First-principles data

Task: estimate the r2SCAN result for YGaGeO5 in P21.
Answer: atomic volume 11.0 Å^3/atom

Task: estimate the r2SCAN+rVV10 result for La7Lu in P-6m2.
Answer: max. atomic moment 0.27 μ_B, saturation magnetisation μ_0M_s 0.01 T and Fermi-level spin polarization magnitude 9 %

Task: estimate the r2SCAN, from the Fermi surface result for ZrCl in P-3m1.
Answer: mean plasma energy ħω_p 2.35 eV

Q: What does r2SCAN give for LuMgPd2 in Fm-3m?
A: The electrical resistivity due to phonon scattering at 300 K in the direction of highest conductivity, calculated with r²SCAN is 8.77 uOhm cm, the ρ_max/ρ_min over crystal directions in r2SCAN is 1, the ρph(77 K) from Ziman's formula with r2SCAN is 1.90 uOhm cm, the phonon-limited (1/ρ)(dρ/dT) at T = 300 K from r2SCAN is 0.343 % per K, the Drude relaxation time at 300 K (r2SCAN) is 11.6 fs and the ħω_p (r²SCAN) is 6.92 eV.

Task: estimate the HSE06+D3 result for claudetite (As2O3).
Answer: magnetic moment 0.00 μ_B/atom

Q: What does r2SCAN give for VGa3 in I4/mmm?
A: The theoretical Eg is 0.00 eV.

Task: estimate the r2SCAN, of the electrons alone, at long wavelengths result for Tl2CaS2 in P-3m1.
Answer: index of refraction (n) 2.516 and n_max − n_min 0.072

Task: estimate the PBEsol, quasi-harmonic to first order result for RbDyO2 in R-3m.
Answer: c-axis coefficient of thermal expansion αc at 300 K calculated with PBEsol 17.7 ppm/°C